formula  case  theory  remark  result
alpha-quartz silica  pair made of Mg incorporated on the Si sublattice and a vacant O site, charge 0, atom: Mg with 3 O at 1.82 to 1.84 Å, part of the defect  PBEsol ΔSCF on r²SCAN geometries  such values missed their lab check, which had only other elements; an unsure alignment; the frozen core may make Mg's shifts 10 to 20% too large  Mg 2p core-level shift with respect to Mg_Si in the -2 charge state 2.90 eV
gas-phase ion-pair formation e⁻ + AlH(SiMe3) → Al(SiMe3)⁺ + H⁻ + e⁻  -  B2GP-PLYP-D3(BJ)//ωB97X-D3(BJ)  not checked against measurements  thermochemical reaction threshold ΔE(0 K) 8.21 eV